{"compound": "OsAsP", "space_group": "No. 14", "method": "DFT-r2SCAN", "formation energy per atom [eV atom⁻¹]": -0.44}
{"compound": "Pb2Gd22O35", "space_group": "P2/m", "method": "DFT-r2SCAN", "formation energy per atom [eV atom⁻¹]": -3.50}